HfO2 (monoclinic, (001) orientation) on SiO2 (amorphous), O atom (bonded to 4 Hf at 2.16 to 2.30 Å; 3.1 Å from the defect's centre; 5.2 Å into the monoclinic HfO2 from the interface) at interstitial H (charge +1; 5.6 Å into the monoclinic HfO2 from the interface) in a stack | PBEsol ΔSCF on HSE06 geometries (remark: atoms' shifts narrowly missed their lab check; one small model of the interface) | O 1s binding energy shift with respect to the same atom without the defect 0.28 eV | initial-state component of the O 1s CLS vs. the same atom in the defect-free cell 0.31 eV | ΔE_B^final(O 1s), screening term only, vs. the same atom without the defect -0.03 eV
c-indium oxide, complex of a Mo-for-In substitution and a Zn-for-In substitution, charge +2, on the In site with 6 O at 2.13 to 2.23 Å, atom: O with 1 Mo at 1.81 Å and 2 In at 2.38 Å, 1.8 Å from the defect | PBEsol ΔSCF on r²SCAN geometries (remark: such values missed their lab check) | O 1s core-level shift relative to the perfect crystal 1.41 eV
indium gallium oxide (amorphous, 2 In per 1 Ga), O atom (of a hydroxyl; neighbours In at 2.09 Å (which has 4 O), In at 2.35 Å (7 O), In at 2.53 Å (6 O); H at 0.974 Å; 0.97 Å from the defect) at interstitial H (charge -1; as a hydroxyl; nearest metals Ga at 2.3 Å, In at 2.4 Å, In at 2.5 Å, In at 2.7 Å and In at 2.8 Å) | HSE06 ΔSCF on r²SCAN geometries (remark: a learned potential made the glass; it may ionize in a larger cell; metals trap two of the electrons, and in HSE06 such forms are almost never as stable as charge +1; without the cell's charged background, about 0.2 eV higher per unit of positive charge) | O 1s binding energy relative to the average for oxygen in the defect-free film 0.82 eV
amorphous indium gallium zinc oxide with an atomic ratio of In:Ga:Zn = 1:2:1, O atom (neighbours Zn at 1.93 Å (which has 4 O), Ga at 1.96 Å (4 O), In at 2.14 Å (5 O), In at 2.58 Å (6 O); 2.04 Å from the defect) at an O vacancy with one H 3.9 Å away (charge -1; as H on metal; the missing O was bonded to 1 In, 2 Ga and 1 Zn; the metals nearest to the vacant site are Ga at 1.8 Å, In at 2.0 Å, In at 2.2 Å, Zn at 2.5 Å and In at 3.2 Å) | LAK ΔSCF on r²SCAN geometries (remark: not checked against measurements; a learned potential made the glass; the structure isn't a minimum in HSE06; metals trap two of the electrons, and in HSE06 such forms are almost never as stable as charge +1; without the cell's charged background, about 0.2 eV higher per unit of positive charge) | O 1s binding energy relative to the average for oxygen in the defect-free film -1.01 eV
ordered Hf0.5Zr0.5O2 [Pc], complex of a Ga-for-Hf substitution and a Ti-for-Hf substitution, polar orthorhombic phase, Hf and Zr in alternate (001) planes, charge -1, atom: O with 1 Ti at 1.80 Å, 1 Zr at 2.19 Å and 1 Ga at 2.35 Å, 1.8 Å from the defect | HSE06 ΔSCF on r²SCAN geometries (remark: such values missed their lab check) | O 1s core-level shift relative to the same site in the perfect crystal -0.31 eV | O 1s BE shift referenced to the mean over O sites in the pristine host -0.55 eV
amorphous Ga-Zn oxide (Ga:Zn = 1:2), O atom (neighbours Ga at 1.86 Å (which has 4 O), Zn at 1.93 Å (4 O), Zn at 2.10 Å (4 O), Ga at 2.14 Å (3 O); 2.77 Å from the defect) at an O vacancy holding one H (charge -1; as H on metal; the missing O was bonded to 3 Ga; nearest metals Ga at 1.5 Å, Ga at 1.9 Å, Ga at 2.0 Å, Zn at 2.5 Å and Zn at 3.4 Å) | LAK ΔSCF on r²SCAN geometries (remark: not checked against measurements; a learned potential made the glass; it may ionize in a larger cell; metals trap two of the electrons, and in HSE06 such forms are almost never as stable as charge +1; without the cell's charged background, about 0.2 eV higher per unit of positive charge) | O 1s binding energy relative to the average for oxygen in the defect-free film -0.42 eV
monoclinic HfO2 [P21/c], S on O's site next to Y on Hf's site, charge +3, on the O site with 3 Hf at 2.04 to 2.14 Å, atom: O with 1 S at 1.73 Å, 2 Hf at 2.17 to 2.34 Å and 1 Y at 2.28 Å, 1.7 Å from the defect | PBEsol ΔSCF on r²SCAN geometries (remark: such values missed their lab check) | O 1s core-level shift relative to the same site in the perfect crystal 2.05 eV | O 1s BE shift referenced to the mean over O sites in the pristine host 1.81 eV
amorphous indium gallium zinc oxide with an atomic ratio of In:Ga:Zn = 1:3:2, O atom (of a hydroxyl; neighbours Zn at 2.00 Å (which has 4 O), Ga at 2.14 Å (5 O), In at 2.46 Å (6 O); H at 0.970 Å; 0.97 Å from the defect) at interstitial H (charge -1; as a hydroxyl; nearest metals Zn at 2.7 Å, Ga at 2.7 Å, Ga at 2.9 Å, In at 2.9 Å and Ga at 3.2 Å) | r²SCAN ΔSCF (remark: a learned potential made the glass; metals trap two of the electrons, and in HSE06 such forms are almost never as stable as charge +1; without the cell's charged background, about 0.2 eV higher per unit of positive charge) | O 1s binding energy relative to the average for oxygen in the defect-free film 0.92 eV
Si4O5N2/Si(001), O atom (bonded to 2 Si at 1.62 to 1.67 Å with an angle of 129°; 1.9 Å from the defect's centre; 5.2 Å into the amorphous Si4O5N2 from the other interface) at a Si dangling bond (backed by two N and one O) with added F (charge 0; 4.1 Å into the amorphous Si4O5N2 from the interface) in a stack | PBEsol ΔSCF on HSE06 geometries (remark: atoms' shifts narrowly missed their lab check; one small model of the interface) | O 1s XPS peak shift toward higher binding energy from the average position inside the amorphous Si4O5N2 before the defect is introduced 0.50 eV | initial-state (IS) core-level shift ΔE_IS of O 1s, with the mean binding energy inside the defect-free amorphous Si4O5N2 taken as zero 0.51 eV | final-state term in ΔE_B(O 1s), taking the interior mean of the defect-free amorphous Si4O5N2 as zero -0.01 eV
amorphous Hf0.5Zr0.5O2 on an amorphous SiO2 substrate, O atom (bonded to 1 Si at 1.64 Å and 2 Hf at 2.15 to 2.27 Å; 2.6 Å from the defect's centre; 0.2 Å into the amorphous SiO2 from the interface) at interstitial H (charge -1; 0.5 Å into the amorphous SiO2 from the interface) in a stack | HSE06 ΔSCF (remark: atoms' shifts narrowly missed their lab check; one small model of the interface; includes a wider rearrangement of the stack; includes this model's interface dipole) | O 1s XPS peak shift toward higher binding energy from the average position inside the amorphous Hf0.5Zr0.5O2 before the defect is introduced 0.88 eV
indium zinc oxide (amorphous, 1 In per 1 Zn), O atom (of a hydroxyl; neighbours In at 2.19 Å (which has 6 O), In at 2.22 Å (6 O); H at 0.974 Å; 0.97 Å from the defect) at interstitial H (charge -1; as a hydroxyl; nearest metals Zn at 2.6 Å, Zn at 2.6 Å, In at 2.7 Å, In at 2.7 Å and Zn at 3.0 Å) | r²SCAN ΔSCF (remark: a learned potential made the glass; it may ionize in a larger cell; metals trap two of the electrons, and in HSE06 such forms are almost never as stable as charge +1; includes a lasting rearrangement of the glass; without the cell's charged background, about 0.2 eV higher per unit of positive charge) | O 1s binding energy relative to the average for oxygen in the defect-free film 0.85 eV
anatase TiO2(001) hydroxylated to 4.7 terminal OH groups/nm², O atom (in C6H18N3O3Ti; bonded to O and C, and to Ti of the surface) of the adsorbed product of the step O-Ti(NMe2)3* + O3 → O-Ti(NMe2)2(NMeCH2-OOOH)* (earlier: Ti(NMe2)4 binds at O-H and loses NMe2 as HNMe2), adsorbed at a surface density of 0.78 × 10¹⁴ per cm² | PBEsol ΔSCF on r²SCAN+rVV10 geometries (remark: not checked against measurements; the real surface's full reconstruction is left out; the product may have lower forms; less sure, as electrons probably drifted into a level that the hole pulls down) | O 1s core-electron binding energy shift (ΔCEBE) relative to O bound to O in an isolated O3 molecule -3.11 eV
amorphous HfO2 on an amorphous In3GaZn2O8 substrate, O atom (bonded to 2 Hf at 2.08 to 2.10 Å and 1 In at 2.13 Å; 1.9 Å from the defect's centre; 0.9 Å into the amorphous HfO2 from the interface) at an O vacancy (charge +2; 0.7 Å into the amorphous In3GaZn2O8 from the interface) in a stack | HSE06 ΔSCF (remark: atoms' shifts narrowly missed their lab check; one small model of the interface) | O 1s XPS peak shift toward higher binding energy from the average position inside the amorphous HfO2 before the defect is introduced 1.06 eV
amorphous In-Ga-Zn oxide (In:Ga:Zn = 3:2:1), O atom (neighbours Zn at 2.08 Å (which has 4 O), In at 2.15 Å (6 O), In at 2.18 Å (6 O), In at 2.23 Å (6 O); 2.7 Å from the defect) at an O vacancy (charge +2; the missing O was bonded to 1 Ga and 3 Zn; nearest metals Zn at 2.4 Å, Zn at 2.5 Å, Zn at 2.6 Å, Ga at 2.7 Å and In at 3.1 Å) | LAK ΔSCF on r²SCAN geometries (remark: not checked against measurements; a learned potential made the glass; without the cell's charged background, about 0.2 eV higher per unit of positive charge) | O 1s binding energy relative to the average for oxygen in the defect-free film -0.12 eV
indium zinc oxide (amorphous, 5 In per 1 Zn), O atom (neighbours Zn at 2.00 Å (which has 4 O), In at 2.10 Å (6 O), In at 2.12 Å (5 O); 3.22 Å from the defect) at an O vacancy holding one H (charge +1; as H on metal; the missing O was bonded to 3 In and 1 Zn; nearest metals In at 2.1 Å, In at 2.2 Å, In at 2.6 Å, Zn at 3.3 Å and In at 3.4 Å) | HSE06 ΔSCF on r²SCAN geometries (remark: not checked against measurements; a learned potential made the glass; without the cell's charged background, about 0.2 eV higher per unit of positive charge) | O 1s binding energy relative to the average for oxygen in the defect-free film 0.00 eV
indium zinc oxide (amorphous, 1 In per 2 Zn), O atom (neighbours Zn at 1.92 Å (which has 4 O), Zn at 1.93 Å (4 O), In at 2.08 Å (6 O)), quenched, defect-free, sample ID 4 | LAK ΔSCF on r²SCAN geometries (remark: not checked against measurements; a learned potential made the glass) | O 1s binding energy relative to the average for oxygen in the defect-free film -0.42 eV